* hexagonal AgAu$_2$Ca$_3$Tl$_3$ (P$\bar{6}$2m), +1.5% (0001) biaxial strain: MACE-MPA-0 (machine-learned potential) energy relative to the unstrained cell 1.716 meV/atom, mean in-plane stress, positive in tension 0.734 GPa
* orthorhombic ordered Cd$_{0.2}$Zn$_{0.8}$S$_{0.4}$Se$_{0.6}$ (Imm2): PET-OMat-S (machine-learned potential) energy of formation -0.71 eV per atom
* monoclinic AuCrTe$_4$ (P2/m): r2SCAN density of states within about 0.4 eV of the Fermi level 0.291 states/eV per atom, largest spin moment on one atom 3.123 μB
* hexagonal Lu2AsTe (P-6m2): PBEsol computed band gap 0.00 eV
* γ′-Co$_3$Ti, uniaxial [111] strain of +1.5%, laterally clamped: PBEsol+DMFT largest lasting moment of a d shell in the paramagnet 0.339 μB, largest instantaneous moment of a d shell 1.615 μB, mass enhancement of the quasiparticles 1.642
* monoclinic Mo$_2$O$_8$TaW (P2/m): r2SCAN lattice constant a 4.942 Å, lattice constant b 2.769 Å, lattice constant c 9.869 Å, density 8.418 g/cm³, mean distance to the nearest neighbour 1.982 Å, β of the conventional cell 90.02 °
* tetragonal CdPb$_4$Te$_5$ (I4/mmm): PBEsol median energy of the optical transitions 1.851 eV
* orthorhombic Co$_2$NiRh (Pmm2), +0.75% (001) biaxial strain: PBEsol (remark: doubtful: the differences between the cells may be largely numerical noise or rounding) magnetocrystalline anisotropy (positive for an easy axis) -0.017 meV/atom, magnetocrystalline anisotropy per volume (positive for an easy axis) -0.233 MJ/m³
* tetragonal Cu$_2$Sn$_2$Y (P4/nmm): PET-OMat-S (machine-learned potential) volume 20.6 Å³ per atom
* tetragonal CCr$_2$PtW (P4/mmm), +1% biaxial (001) strain at constant perpendicular cell length: LDA density of states within about 0.4 eV of the Fermi level 0.988 states/eV per atom, largest spin moment on one atom 1.135 μB
* tetragonal O$_4$WZn (I4$_1$/a): r2SCAN mean electron mass 0.93 electron masses
* Sc5In4Sn (P4/mmm): r2SCAN volume 22.4 Å³ per atom
* trigonal TiReSe4 (P-3m1): rev-vdW-DF2 density 7.159 g/cm³, mean distance to the nearest neighbour 2.544 Å, lattice constant a 3.438 Å, lattice constant c 24.93 Å, mean distance from the Se site to its 3 nearest neighbours 2.547 Å
* rhombohedral ordered Cd$_{0.4}$Zn$_{0.6}$Se$_{0.6}$Te$_{0.4}$ (R3m), pressure: 1 GPa: HSE06 computed band gap 0.85 eV
* tetragonal AgCuGa$_4$Ni$_6$ (I4/mmm): PBEsol energy of formation -0.26 eV per atom
* orthorhombic Au$_3$Ti$_2$ (Cmcm): r2SCAN net moment 0.38 μB per atom
* cubic C$_2$N$_4$Si (Pn$\bar{3}$m): SevenNet-0 (machine-learned potential) volume 21.3 Å³ per atom
* tetragonal Ba$_2$IrO$_6$Sc (I4/mmm): MACE-MPA-0 (machine-learned potential) volume 14.0 Å³ per atom
* orthorhombic NbW (Cmmm): r2SCAN computed band gap 0.00 eV
* NaPb4Ta3O12 (Im-3m): r2SCAN hole mass (harmonic mean over directions) 0.568 m_e
* Ba2ScN4 (I4/mmm): SevenNet-l3i5 (machine-learned potential) volume 19.2 Å³ per atom
* Ca2HfTiO6 (I4/m), +2.4% uniaxial strain along [100], other dimensions held: PBEsol+U energy relative to the unstrained cell 5.611 meV/atom, uniaxial stress, positive in tension 6.077 GPa
* orthorhombic Au$_5$Mn (Amm2): HSE06 (remark: not the ground state) computed band gap 0.00 eV
* tetragonal AuCu$_2$GaS$_4$ (I$\bar{4}$2m): AM05 (remark: doubtful: it includes the strain energy of another functional's geometry) energy of formation -0.26 eV per atom